Relaxed structures from a DFT study of interstitial O near the interface of Al2O3 on Al0.25Ga0.75N(0001)

They can include metastable forms and reference structures, such as a clean host or a free molecule. Learned potentials proposed many of the starting structures, and made any amorphous part.

A periodic cell (Al71Ga56H4N75O80), relaxed in r2SCAN:
286
Lattice="11.4785 0 0 -0.4415 11.47 0 -0.3357 -0.4538 23.5157" pbc="T T T"
N 5.58 3.19 0.004
N 0.764 10.072 -0.001
N 8.718 2.396 0.147
N 2.529 4.019 0.086
N 10.945 4.794 0.112
N 7.842 5.494 0.063
N 0.334 1.678 0.157
N 4.714 6.285 0.195
N 6.921 8.588 0.178
N 3.967 9.302 0.195
N 6.548 0.152 0.278
N 1.733 7.084 0.27
N 10.033 7.84 0.32
N 9.112 10.916 0.323
Al 5.205 1.462 0.649
Ga 2.151 2.203 0.635
Ga 2.545 10.556 0.622
Ga 10.468 3.006 0.748
Ga 7.349 3.721 0.682
Ga 4.319 4.461 0.753
Ga 1.217 5.258 0.797
Ga 9.567 5.999 0.809
Ga 6.538 6.762 0.779
Al 3.488 7.568 0.833
Ga 0.346 8.348 0.844
Al 5.66 9.832 0.841
Ga 10.956 11.334 0.791
Al 8.283 0.714 0.876
Ga 8.663 9.088 0.899
N 2.516 10.566 2.531
N 5.191 1.402 2.589
N 2.136 2.189 2.612
N 10.516 2.963 2.704
N 7.392 3.725 2.683
N 4.312 4.484 2.718
N 6.516 6.801 2.735
N 3.395 7.549 2.723
N 5.643 9.898 2.735
N 10.953 11.371 2.741
N 8.23 0.68 2.757
N 1.236 5.3 2.751
N 9.606 6.01 2.763
N 0.381 8.3 2.786
N 8.716 9.092 2.816
Al 3.427 0.875 2.92
Al 6.483 0.188 3.333
Ga 0.383 1.695 3.347
Ga 5.631 3.188 3.31
Ga 2.545 3.968 3.33
Ga 3.844 9.368 3.333
Ga 8.731 2.473 3.35
Ga 10.947 4.744 3.378
Ga 7.826 5.504 3.356
Ga 4.745 6.281 3.351
Al 1.677 7.045 3.369
Ga 10.062 7.806 3.383
Ga 6.938 8.587 3.404
Ga 0.821 10.112 3.386
Ga 9.164 10.893 3.389
O 3.229 0.346 4.563
N 6.505 0.196 5.244
N 0.327 1.732 5.316
N 8.782 2.479 5.314
N 5.662 3.235 5.275
N 2.534 4.006 5.291
N 10.925 4.708 5.343
N 7.812 5.558 5.311
N 4.794 6.312 5.312
N 1.659 7.048 5.272
N 10.026 7.84 5.335
N 3.833 9.374 5.303
N 9.175 10.846 5.346
N 6.981 8.574 5.358
N 0.812 10.111 5.351
N 3.439 1.048 5.829
Ga 8.289 0.68 5.929
Ga 7.428 3.754 5.921
Ga 4.318 4.509 5.898
Ga 9.605 6.031 5.923
Al 6.526 6.814 5.911
Ga 3.428 7.578 5.922
Ga 0.335 8.329 5.945
Al 8.73 9.091 5.931
Ga 5.615 9.875 5.922
Ga -0.079 -0.081 5.968
Ga 5.287 1.493 6.018
Al 10.499 2.96 5.951
Ga 1.215 5.281 5.953
Al 2.539 10.61 5.969
Ga 2.022 2.309 6.069
N 4.271 4.494 7.845
N 6.535 6.811 7.801
N 8.753 9.101 7.83
N -0.053 -0.045 7.932
N 8.289 0.707 7.892
N 10.496 2.906 7.866
N 7.443 3.708 7.878
N 1.254 5.233 7.935
N 9.62 6.013 7.868
N 3.435 7.617 7.879
N 0.341 8.312 7.897
N 5.582 9.882 7.876
N 2.555 10.564 7.885
N 5.2 1.466 7.952
N 2.034 2.264 8.024
Ga 4.761 6.3 8.424
Ga 6.962 8.622 8.446
Ga 6.52 0.186 8.547
Ga 3.394 0.91 8.513
Al 8.748 2.453 8.473
Ga 5.64 3.261 8.487
Al 2.576 3.993 8.528
Ga 10.91 4.722 8.513
Ga 7.845 5.53 8.475
Ga 1.678 7.059 8.519
Ga 10.055 7.793 8.514
Al 3.858 9.366 8.501
Ga 9.199 10.886 8.507
Al 0.316 1.692 8.585
Ga 0.8 10.086 8.565
N 4.772 6.283 10.345
N 8.779 2.47 10.359
N 5.611 3.286 10.415
N 2.662 3.997 10.429
N 7.817 5.54 10.425
N 6.942 8.698 10.383
N 3.864 9.412 10.397
N 6.474 0.203 10.505
N 3.37 0.892 10.498
N 0.296 1.681 10.526
N 10.879 4.698 10.488
N 1.694 7.035 10.495
N 10.063 7.761 10.463
N 0.846 10.046 10.529
N 9.217 10.884 10.455
Ga 7.415 3.723 10.939
Ga 1.235 5.209 10.91
Ga 5.126 1.518 11.042
Al 4.39 4.574 11.016
Ga 6.508 6.867 10.967
Ga 3.497 7.597 10.993
Ga 8.75 9.108 11.009
Al 5.604 9.903 11.014
Ga 8.292 0.687 11.087
Ga 2.088 2.233 11.075
Al 10.457 2.935 11.064
Al 2.555 10.602 11.126
Ga -0.063 -0.182 11.207
Ga 9.544 6.013 11.182
Ga 0.339 8.26 11.16
H 8.358 0.7 12.619
O 1.163 4.996 12.738
O 6.601 7.338 12.736
O 7.347 3.368 12.77
O 4.754 4.774 12.77
O 3.872 7.472 12.796
O 9.068 8.962 12.833
O 5.349 9.896 12.752
O 4.737 2.032 12.864
O 10.409 2.981 12.888
O 2.595 10.786 12.925
O 1.872 2.428 13.001
O 9.006 6.106 13.014
O -0.249 10.73 13.009
O 0.232 7.879 13.062
Al 5.696 3.393 13.637
Al 8.159 7.645 13.565
Al 0.519 3.564 13.681
Al 5.324 8.281 13.71
Al 8.769 2.847 13.763
Al 3.987 6.028 13.823
Al 0.834 6.378 13.799
Al 4.174 10.724 13.841
Al 3.32 2.174 13.998
Al 10.574 9.194 13.959
Al 1.143 11.164 14.199
O 8.687 1.28 14.639
O -0.366 5.354 14.61
O 2.402 6.174 14.671
O 5.541 0.398 14.825
O 4.139 3.554 14.85
Al 9.333 5.7 14.801
O 6.967 8.557 14.765
O 5.104 6.768 14.934
O 4.24 9.297 14.876
O 3.089 0.704 15.014
O 9.602 7.599 14.993
O 0.435 0.807 15.068
O 6.682 2.912 15.099
O 9.032 3.948 15.069
O 0.754 9.656 15.131
O 9.474 10.191 15.131
Al 10.166 0.444 15.271
Al 7.039 1.087 15.447
O 0.863 3.358 15.413
O 7.526 5.848 15.526
Al 7.999 9.544 15.856
Al 6.514 7.23 16.021
Al 7.498 4.137 16.189
Al -0.119 4.742 16.34
Al 4.504 0.758 16.361
Al 2.347 6.354 16.437
O 7.262 11.012 16.42
Al 0.553 1.93 16.559
Al 4.349 3.87 16.591
Al 4.029 9.027 16.565
O 10.309 1.278 16.794
O 9.743 5.694 16.829
O 2.512 8.101 16.752
Al 0.989 9.121 16.78
O 0.73 6.146 16.892
Al 9.651 7.476 16.908
O 6.142 1.342 17.047
O 7.988 8.166 16.988
O 3.811 2.276 17.136
O 5.929 4.429 17.23
O 5.313 7.95 17.227
O 3.261 5.115 17.298
O 10.807 8.782 17.304
O 3.947 10.662 17.299
O -0.211 3.41 17.556
O 8.484 3.703 17.673
Al 7.157 0.296 17.942
O 1.506 1.326 17.998
Al 9.605 2.386 17.958
O 1.573 9.814 18.364
Al 9.075 5.251 18.559
O 8.477 1.117 18.661
Al 3.269 2.24 18.817
O 9.724 7.13 18.872
Al 5.075 7.579 18.947
Al 10.256 9.196 18.98
Al 1.509 -0.082 19.099
Al 5.891 4.548 19.052
O 5.894 10.708 19.089
O 2.102 3.593 19.223
Al 2.926 5.226 19.237
O 8.666 10.03 19.188
Al 4.081 10.573 19.208
O -0.641 10.912 19.186
Al 0.27 3.363 19.337
O 4.651 5.917 19.295
O 3.748 8.728 19.267
O 1.685 6.563 19.353
O 3.399 0.531 19.469
O 10.554 2.058 19.486
O 4.79 3.191 19.524
O 10.637 4.846 19.495
Al 1.948 8.366 19.51
Al 9.839 0.387 19.559
O 7.528 5.128 19.572
Al -0.181 6.573 19.69
Al 7.1 9.604 19.715
O 6.511 8.004 19.793
O 0.121 8.431 19.946
O 1.578 -0.345 21.006
O 6.707 1.982 21.207
O 0.535 3.526 21.215
O 3.042 5.051 21.161
O 3.985 10.53 21.174
O 9.285 0.519 21.288
O 2.049 8.589 21.326
O 3.397 2.207 21.412
Al 5.225 2.851 21.404
O 5.793 4.673 21.407
Al 3.181 0.377 21.516
O 8.926 3.761 21.468
Al 7.586 5.041 21.509
O 10.818 6.287 21.457
O 7.215 9.675 21.488
O 8.015 6.833 21.6
O 4.835 7.54 21.566
O 9.985 9.184 21.579
Al 0.453 9.505 21.583
Al 2.234 3.566 21.72
Al 10.583 4.464 21.711
Al 6.627 7.983 21.745
Al 8.325 2.03 21.763
Al 4.471 5.805 21.844
Al 3.684 8.904 21.853
Al 9.621 7.453 22.008
Al 8.731 10.387 22.02
H -0.046 1.194 22.652
H 6.266 -0.345 22.77
H 1.36 6.652 22.765
N 3.154 0.428 23.509

A periodic cell (Al71Ga56H4N75O80), relaxed in r2SCAN:
286
Lattice="11.4785 0 0 -0.4415 11.47 0 -0.3357 -0.4538 23.5157" pbc="T T T"
N 2.527 4.045 0.043
N 0.782 10.085 0.028
N 0.302 1.678 0.1
N 8.708 2.4 0.143
N 10.942 4.799 0.111
N 7.84 5.497 0.064
N 4.71 6.289 0.198
N 6.921 8.589 0.18
N 3.958 9.315 0.221
N 6.549 0.149 0.269
N 1.73 7.092 0.274
N 10.037 7.845 0.325
N 9.112 10.918 0.325
Ga 2.117 2.225 0.548
Al 5.208 1.463 0.635
Ga 10.461 3.008 0.741
Ga 7.342 3.724 0.682
Ga 4.308 4.459 0.745
Ga 2.554 10.584 0.673
Ga 1.217 5.261 0.791
Ga 9.565 6.002 0.811
Ga 6.536 6.763 0.78
Al 3.485 7.57 0.838
Al 5.664 9.833 0.845
Ga 10.955 11.347 0.789
Al 8.282 0.717 0.872
Ga 0.348 8.356 0.851
Ga 8.664 9.092 0.9
N 2.071 2.234 2.469
N 5.202 1.392 2.57
N 2.55 10.632 2.628
N 10.501 2.969 2.697
N 7.38 3.723 2.684
N 4.299 4.474 2.713
N 1.232 5.308 2.748
N 6.512 6.797 2.736
N 3.394 7.556 2.728
N 5.653 9.892 2.737
N 10.956 11.379 2.739
N 8.235 0.68 2.752
N 9.602 6.016 2.764
N 0.39 8.317 2.794
N 8.718 9.093 2.817
Al 3.407 0.963 2.887
Al 6.492 0.184 3.326
Ga 0.387 1.71 3.334
Ga 8.725 2.475 3.348
Ga 5.617 3.174 3.309
Ga 2.526 3.944 3.317
Ga 4.74 6.269 3.347
Ga 3.861 9.367 3.337
Ga 10.944 4.745 3.373
Ga 7.821 5.498 3.355
Al 1.676 7.045 3.37
Ga 10.065 7.81 3.381
Ga 6.943 8.579 3.405
Ga 0.824 10.132 3.39
Ga 9.168 10.896 3.387
O 2.973 1.312 4.513
N 6.529 0.174 5.236
N 0.293 1.735 5.316
N 8.768 2.475 5.312
N 5.631 3.191 5.278
N 2.52 3.986 5.295
N 10.917 4.707 5.34
N 7.803 5.541 5.311
N 4.791 6.293 5.309
N 1.658 7.041 5.273
N 10.029 7.838 5.334
N 3.835 9.368 5.298
N 0.84 10.131 5.346
N 9.184 10.836 5.344
N 6.982 8.56 5.359
N 3.466 0.839 5.807
Ga 8.297 0.672 5.925
Ga 7.404 3.733 5.917
Ga 4.303 4.486 5.893
Ga 9.598 6.024 5.92
Al 6.523 6.801 5.91
Ga 3.43 7.558 5.917
Ga 0.338 8.327 5.937
Al 8.731 9.086 5.93
Ga 5.625 9.866 5.922
Ga -0.078 -0.073 5.966
Ga 5.271 1.434 6.014
Ga 2.022 2.259 6.043
Al 10.483 2.961 5.95
Ga 1.211 5.266 5.952
Al 2.542 10.527 6.044
N 4.265 4.483 7.841
N 6.531 6.802 7.8
N 8.753 9.095 7.829
N -0.052 -0.05 7.932
N 8.29 0.7 7.891
N 10.488 2.904 7.867
N 7.434 3.699 7.875
N 1.248 5.231 7.935
N 9.615 6.009 7.865
N 3.436 7.613 7.876
N 0.343 8.315 7.891
N 5.584 9.872 7.877
N 2.564 10.558 7.922
N 5.199 1.442 7.951
N 2.026 2.254 8.018
Ga 4.758 6.288 8.421
Ga 6.964 8.611 8.446
Ga 3.389 0.921 8.521
Al 8.743 2.447 8.471
Ga 5.633 3.244 8.479
Al 2.568 3.984 8.519
Ga 10.905 4.718 8.512
Ga 7.84 5.52 8.472
Ga 1.677 7.055 8.515
Ga 10.055 7.788 8.51
Al 3.87 9.354 8.519
Ga 9.199 10.88 8.506
Ga 6.524 0.175 8.551
Al 0.31 1.689 8.582
Ga 0.793 10.084 8.578
N 4.77 6.276 10.343
N 8.776 2.465 10.357
N 5.607 3.276 10.409
N 2.658 3.99 10.423
N 7.814 5.533 10.422
N 6.943 8.691 10.382
N 3.868 9.402 10.407
N 6.475 0.195 10.509
N 3.368 0.888 10.502
N 0.293 1.676 10.526
N 10.876 4.694 10.487
N 1.693 7.031 10.492
N 10.063 7.755 10.459
N 0.845 10.041 10.535
N 9.217 10.878 10.454
Ga 7.41 3.715 10.935
Ga 1.232 5.204 10.905
Ga 5.126 1.511 11.043
Al 4.386 4.566 11.011
Ga 6.505 6.86 10.966
Ga 3.496 7.588 10.995
Ga 8.751 9.102 11.006
Al 5.607 9.896 11.02
Ga 8.293 0.682 11.087
Ga 2.084 2.228 11.075
Al 10.454 2.931 11.062
Al 2.556 10.596 11.129
Ga -0.066 -0.185 11.21
Ga 9.541 6.007 11.179
Ga 0.338 8.253 11.161
H 8.368 0.701 12.618
O 1.163 4.994 12.734
O 6.598 7.333 12.735
O 7.344 3.364 12.767
O 4.753 4.768 12.765
O 3.872 7.466 12.797
O 9.067 8.958 12.83
O 5.351 9.894 12.756
O 4.736 2.027 12.865
O 10.408 2.978 12.886
O 2.595 10.782 12.927
O 1.87 2.425 13
O 9.005 6.104 13.012
O -0.251 10.729 13.011
O 0.232 7.875 13.061
Al 5.695 3.389 13.635
Al 8.157 7.642 13.562
Al 0.517 3.563 13.678
Al 5.322 8.278 13.711
Al 8.767 2.844 13.761
Al 3.988 6.021 13.822
Al 0.835 6.374 13.797
Al 4.174 10.723 13.843
Al 3.318 2.172 13.997
Al 10.572 9.19 13.959
Al 1.143 11.16 14.199
O 8.687 1.279 14.641
O -0.366 5.35 14.605
O 2.403 6.168 14.667
O 5.541 0.396 14.826
O 4.139 3.553 14.849
Al 9.333 5.699 14.799
O 6.966 8.554 14.763
O 5.103 6.764 14.934
O 4.239 9.294 14.876
O 3.091 0.702 15.014
O 9.604 7.598 14.991
O 0.438 0.804 15.07
O 6.681 2.911 15.097
O 9.03 3.947 15.066
O 0.754 9.652 15.129
O 9.473 10.19 15.13
Al 10.167 0.443 15.27
Al 7.04 1.086 15.447
O 0.864 3.357 15.411
O 7.526 5.848 15.523
Al 7.998 9.543 15.853
Al 6.514 7.229 16.019
Al 7.498 4.137 16.186
Al -0.118 4.742 16.336
Al 4.504 0.759 16.362
Al 2.348 6.354 16.433
O 7.26 11.01 16.419
Al 0.554 1.931 16.56
Al 4.348 3.869 16.59
Al 4.029 9.029 16.565
O 2.514 8.101 16.747
O 10.31 1.279 16.793
O 9.743 5.694 16.824
Al 0.991 9.118 16.778
O 0.73 6.149 16.882
Al 9.653 7.476 16.907
O 6.142 1.343 17.047
O 7.989 8.166 16.986
O 3.811 2.276 17.138
O 5.929 4.431 17.226
O 5.317 7.954 17.224
O 3.258 5.114 17.296
O 10.809 8.783 17.3
O 3.949 10.663 17.299
O -0.209 3.412 17.554
O 8.483 3.704 17.671
Al 7.156 0.294 17.941
O 1.509 1.331 18.001
Al 9.603 2.387 17.956
O 1.572 9.815 18.362
Al 9.074 5.253 18.555
O 8.478 1.114 18.657
Al 3.27 2.241 18.821
O 9.725 7.134 18.867
Al 5.075 7.585 18.943
Al 5.892 4.555 19.048
Al 10.263 9.2 18.976
Al 1.511 -0.082 19.097
O 5.896 10.706 19.09
O 2.104 3.598 19.232
Al 2.928 5.235 19.23
O 8.671 10.027 19.195
Al 4.083 10.571 19.209
O -0.64 10.918 19.18
Al 0.266 3.368 19.335
O 4.654 5.924 19.285
O 1.682 6.569 19.346
O 3.746 8.73 19.261
O 3.401 0.529 19.468
O 10.551 2.061 19.484
O 4.79 3.199 19.521
O 10.635 4.852 19.487
Al 1.946 8.369 19.515
Al 9.839 0.389 19.558
O 7.528 5.133 19.569
Al -0.183 6.578 19.688
Al 7.104 9.604 19.718
O 6.508 8.006 19.798
O 0.121 8.435 19.949
O 1.579 -0.346 21.005
O 3.046 5.07 21.145
O 6.705 1.987 21.198
O 0.527 3.533 21.205
O 3.986 10.528 21.176
O 9.283 0.522 21.286
O 2.049 8.588 21.334
O 3.394 2.21 21.4
Al 5.224 2.858 21.402
O 5.791 4.683 21.406
Al 3.183 0.377 21.512
O 8.924 3.765 21.465
Al 7.585 5.047 21.508
O 10.817 6.29 21.455
O 7.222 9.676 21.49
O 8.018 6.839 21.602
O 4.83 7.552 21.578
O 10.001 9.191 21.599
Al 0.461 9.511 21.601
Al 2.234 3.583 21.685
Al 10.58 4.468 21.713
Al 6.627 7.987 21.75
Al 8.32 2.035 21.76
Al 4.469 5.814 21.848
Al 3.678 8.913 21.874
Al 9.625 7.457 22.013
Al 8.736 10.391 22.022
H -0.129 1.178 22.6
H 6.275 -0.357 22.762
H 1.359 6.661 22.768
N 3.151 0.434 23.501
N 5.241 2.74 23.51

A periodic cell (Al71Ga56H4N75O80), relaxed in r2SCAN:
286
Lattice="11.4785 0 0 -0.4415 11.47 0 -0.3357 -0.4538 23.5157" pbc="T T T"
N 5.579 3.186 0.025
N 8.715 2.404 0.135
N 2.536 4.027 0.092
N 10.947 4.815 0.094
N 7.844 5.506 0.057
N 0.802 10.105 0.067
N 0.363 1.698 0.19
N 4.713 6.305 0.194
N 6.924 8.605 0.183
N 6.546 0.17 0.316
N 1.733 7.095 0.278
N 10.042 7.857 0.323
N 3.95 9.339 0.254
N 9.123 10.934 0.334
Al 5.185 1.465 0.717
Ga 2.213 2.2 0.666
Ga 10.462 3.03 0.716
Ga 7.348 3.731 0.678
Ga 4.327 4.478 0.752
Ga 1.217 5.263 0.792
Ga 9.569 6.013 0.804
Ga 6.541 6.774 0.774
Al 3.486 7.583 0.842
Ga 2.569 10.635 0.756
Ga 10.96 11.355 0.815
Al 8.291 0.729 0.886
Ga 0.353 8.365 0.855
Ga 8.669 9.103 0.902
Al 5.668 9.845 0.861
N 2.224 2.2 2.619
N 5.187 1.398 2.664
N 10.494 3.001 2.66
N 7.393 3.739 2.674
N 4.329 4.509 2.708
N 1.234 5.309 2.748
N 6.521 6.81 2.727
N 3.392 7.569 2.73
N 5.657 9.9 2.748
N 2.549 10.679 2.723
N 11.399 -0.053 2.776
N 8.249 0.689 2.767
N 9.602 6.03 2.756
N 0.387 8.322 2.799
N 8.723 9.104 2.815
Ga 0.426 1.786 3.202
Al 6.509 0.189 3.342
Al 3.458 0.943 3.318
Ga 8.729 2.49 3.35
Ga 5.639 3.204 3.311
Ga 2.567 3.998 3.323
Ga 4.753 6.297 3.345
Ga 3.865 9.371 3.349
Ga 10.937 4.762 3.38
Ga 7.824 5.512 3.353
Al 1.677 7.05 3.368
Ga 10.058 7.816 3.386
Ga 6.948 8.585 3.403
Ga 0.804 10.134 3.398
Ga 9.168 10.902 3.421
N 0.57 2.206 5.075
N 6.525 0.173 5.243
N 3.431 0.884 5.245
N 8.723 2.517 5.304
N 5.626 3.218 5.274
N 2.589 4.024 5.278
N 10.883 4.765 5.34
N 7.785 5.557 5.31
N 4.785 6.325 5.303
N 1.664 7.018 5.268
N 10.016 7.84 5.342
N 3.825 9.387 5.302
N 6.938 8.532 5.355
N 0.825 10.087 5.353
N 9.061 10.719 5.365
O 11.005 1.265 5.523
Ga 8.293 0.687 5.922
Ga 5.197 1.425 5.899
Al 10.471 2.994 5.925
Ga 7.386 3.749 5.914
Ga 4.334 4.531 5.889
Ga 1.207 5.233 5.935
Ga 9.575 6.038 5.929
Al 6.501 6.796 5.914
Ga 3.42 7.579 5.915
Ga 0.347 8.265 5.941
Ga 5.621 9.867 5.915
Al 2.546 10.631 5.935
Ga 2.237 2.242 5.961
Al 8.658 9.013 5.951
Ga 10.826 11.023 6.1
N 10.503 2.901 7.847
N 4.265 4.484 7.834
N 6.52 6.793 7.804
N 8.734 9.068 7.849
N 2.56 10.591 7.836
N 8.289 0.697 7.889
N 5.158 1.436 7.854
N 2.06 2.204 7.917
N 7.431 3.693 7.874
N 1.248 5.206 7.92
N 9.605 6.002 7.875
N 3.426 7.612 7.872
N 0.342 8.288 7.894
N 5.58 9.867 7.868
N -0.068 -0.131 7.991
Ga 5.625 3.227 8.443
Ga 4.748 6.286 8.423
Ga 6.502 0.185 8.503
Ga 3.399 0.902 8.521
Al 0.319 1.657 8.518
Al 8.751 2.443 8.456
Al 2.567 3.956 8.481
Ga 10.903 4.707 8.503
Ga 7.83 5.513 8.477
Ga 1.678 7.027 8.51
Ga 10.049 7.774 8.525
Ga 6.942 8.598 8.458
Al 3.854 9.365 8.477
Ga 9.157 10.855 8.545
Ga 0.824 10.049 8.584
N 8.776 2.456 10.345
N 4.761 6.266 10.341
N 5.6 3.259 10.38
N 2.65 3.963 10.39
N 7.807 5.525 10.427
N 6.929 8.682 10.39
N 3.852 9.402 10.376
N 6.456 0.195 10.467
N 3.365 0.875 10.489
N 0.299 1.663 10.48
N 10.874 4.684 10.48
N 1.691 7.013 10.487
N 10.058 7.747 10.471
N 0.855 10.021 10.536
N 9.196 10.869 10.482
Ga 7.404 3.702 10.918
Ga 1.232 5.184 10.893
Ga 5.12 1.504 11.035
Al 10.459 2.915 11.041
Al 4.379 4.549 10.989
Ga 6.496 6.848 10.973
Ga 3.491 7.585 10.982
Ga 8.737 9.088 11.021
Al 5.592 9.897 10.997
Ga 8.268 0.681 11.079
Ga 2.077 2.213 11.064
Al 2.556 10.585 11.13
Ga -0.065 -0.199 11.193
Ga 9.537 5.993 11.182
Ga 0.338 8.235 11.164
H 8.283 0.706 12.612
O 4.745 4.758 12.748
O 1.171 4.981 12.724
O 6.6 7.326 12.739
O 5.341 9.896 12.738
O 7.339 3.359 12.754
O 3.876 7.469 12.785
O 9.066 8.947 12.84
O 4.733 2.019 12.854
O 10.41 2.964 12.87
O 2.596 10.779 12.923
O 1.868 2.412 12.987
O 9.008 6.095 13.015
O -0.248 10.721 13
O 0.238 7.865 13.061
Al 5.694 3.383 13.627
Al 8.159 7.63 13.57
Al 8.765 2.841 13.749
Al 0.515 3.555 13.671
Al 5.324 8.28 13.705
Al 3.993 6.02 13.808
Al 0.842 6.362 13.79
Al 4.175 10.726 13.84
Al 3.316 2.168 13.991
Al 10.575 9.182 13.961
Al 1.143 11.155 14.193
O 8.692 1.274 14.629
O -0.359 5.336 14.597
O 2.41 6.163 14.658
O 5.548 0.397 14.822
O 4.142 3.547 14.841
Al 9.341 5.692 14.802
O 6.967 8.553 14.763
O 5.104 6.761 14.927
O 4.248 9.297 14.873
O 3.097 0.697 15.007
O 9.612 7.592 14.992
O 0.441 0.8 15.064
O 6.685 2.909 15.089
O 9.031 3.941 15.057
O 0.754 9.648 15.125
O 9.477 10.187 15.129
Al 10.17 0.441 15.266
Al 7.047 1.084 15.442
O 0.873 3.349 15.404
O 7.531 5.847 15.521
Al 8.002 9.54 15.853
Al 6.514 7.226 16.018
Al 7.501 4.134 16.182
Al -0.106 4.739 16.332
Al 4.512 0.76 16.359
Al 2.36 6.357 16.425
O 7.267 11.009 16.418
Al 0.559 1.927 16.556
Al 4.352 3.871 16.585
Al 4.036 9.032 16.565
O 2.52 8.104 16.738
O 10.314 1.281 16.786
O 9.753 5.688 16.817
Al 0.997 9.118 16.777
O 0.741 6.149 16.873
Al 9.657 7.472 16.909
O 6.152 1.345 17.042
O 7.993 8.162 16.984
O 3.818 2.276 17.133
O 5.933 4.431 17.225
O 5.318 7.95 17.225
O 3.27 5.121 17.293
O 10.813 8.782 17.299
O 3.956 10.665 17.299
O -0.202 3.412 17.551
O 8.488 3.704 17.669
Al 7.162 0.296 17.939
O 1.516 1.329 17.995
Al 9.611 2.388 17.953
O 1.574 9.815 18.363
Al 9.08 5.252 18.556
O 8.487 1.114 18.656
Al 3.275 2.244 18.816
O 9.73 7.121 18.86
Al 5.073 7.589 18.947
Al 5.892 4.554 19.049
Al 10.279 9.214 18.973
Al 1.523 -0.078 19.101
O 5.903 10.711 19.093
O 2.108 3.599 19.212
Al 2.928 5.231 19.238
O 8.683 10.025 19.2
Al 4.088 10.574 19.216
O -0.63 10.928 19.179
Al 0.279 3.366 19.334
O 4.653 5.927 19.301
O 3.744 8.735 19.258
O 1.687 6.571 19.352
O 3.405 0.533 19.47
O 10.559 2.066 19.481
O 4.79 3.2 19.523
O 10.643 4.847 19.498
Al 1.947 8.374 19.526
Al 9.848 0.395 19.562
O 7.528 5.136 19.569
Al -0.179 6.583 19.689
Al 7.112 9.611 19.724
O 6.502 8.018 19.806
O 0.121 8.437 19.951
O 1.585 -0.338 21.016
O 6.704 1.99 21.202
O 0.541 3.531 21.211
O 3.042 5.057 21.161
O 3.99 10.531 21.183
O 9.292 0.531 21.288
O 2.048 8.595 21.347
O 3.4 2.213 21.415
Al 5.223 2.857 21.412
O 5.79 4.684 21.414
Al 3.19 0.381 21.535
O 8.925 3.77 21.461
Al 7.587 5.055 21.509
O 10.819 6.3 21.452
O 7.238 9.684 21.496
O 8.02 6.851 21.601
O 4.823 7.568 21.591
O 10.022 9.207 21.619
Al 0.473 9.527 21.628
Al 2.237 3.572 21.73
Al 10.585 4.475 21.693
Al 8.322 2.039 21.755
Al 4.467 5.822 21.843
Al 6.626 8.001 21.755
Al 3.671 8.929 21.905
Al 9.63 7.468 22.013
Al 8.749 10.403 22.031
H 0.009 1.204 22.684
H 6.245 -0.304 22.806
H 1.36 6.666 22.772
N 3.174 0.433 23.508
